First-principles data

- Gd3Pt2In3 in P-62m: r²SCAN mean atomic volume 23.8 Å³ per atom
- Na2Ag2HgCl6 in C2/m: r2SCAN+rVV10 mean atomic volume 22.9 Å³ per atom
- LaAsSe in Pnma: r2SCAN+rVV10 mean atomic volume 25.5 Å³ per atom
- Pd6Au3Ga in P21/m: r²SCAN mean atomic volume 15.6 Å³ per atom
- BaSrZrNbO6 in F-43m: r²SCAN mean atomic volume 14.0 Å³ per atom
- NdCo2As2 in I4/mmm: r²SCAN mean atomic volume 16.5 Å³ per atom
- Cu3Co3Te2O16 in P1: r2SCAN+U mean atomic volume 10.5 Å³ per atom
- Ti3Pd4Zn4 in Immm: r²SCAN mean atomic volume 14.8 Å³ per atom
- Mg6Rh2Ir in P-3m1: r²SCAN mean atomic volume 16.5 Å³ per atom
- C10H4Cl4O2 in I41/a: r2SCAN+rVV10 mean atomic volume 14.5 Å³ per atom
- K3Tb3PaS8 in R-3m: r2SCAN+rVV10 mean atomic volume 27.6 Å³ per atom
- Mg3(BO3)(OH)2F in Pm: r²SCAN mean atomic volume 9.0 Å³ per atom